Computed values

[HSE06+D3(BJ)] In2GaSe2S (space group P3m1), phosphorus-for-selenium substitution (P_{Se}) (site 2 of 4), 1 of 16 replaced (remark: doubtful: it includes the strain energy of another functional's geometry): substitutional energy = 2.2 eV
[OFR2] Cr3N2 (space group R-3c): DOS near EF (about ±0.2 eV) = 0.981 states/eV per atom
[DFT-PBEsol] Sc2PtSn (space group P2_1/m): softest optical mode frequency at q = 0 (negative if unstable) = 73.11 cm^-1
[DFT-PBEsol] CaNi2P4 (space group Fddd) (remark: without LO-TO splitting): highest-frequency Γ mode without LO–TO splitting = 487 cm^-1